First-principles data

* gas-phase ligand exchange Al(CH3CH(CH3)O)(CH3)2 + SiH3N(CH3)2 → Al(CH3CH(CH3)O)(N(CH3)2)(CH3) + SiH3CH3: ωB97X-D3(BJ) Al-N bond length in the first product (bond formed by the reaction) 1.77 Å, BO_Mayer(Al–N) of the new bond in product 1 1.15, Hirshfeld charge of Al in the first product 0.60 e, Si-C distance (new bond, second product) 1.87 Å, Mayer bond index for the Si-C bond formed in the second product 1.10, Si Hirshfeld charge (product 2) 0.31 e
* interstitial O in amorphous In-Ga-Zn oxide (In:Ga:Zn = 5:1:3), at a site where it rests at charge 0 as a peroxide ion, with O bonded to Ga at 1.92 Å, In at 2.46 Å, In at 2.61 Å, and O bonded to Zn at 2.11 Å, In at 2.15 Å, Fermi level at the conduction band minimum, against ½O2: HSE06 (remark: a learned potential made the glass; not checked against measurements, and a related check on crystals missed; one site in one model) E^f (q = 0) 1.02 eV, E^f (q = -2) -0.50 eV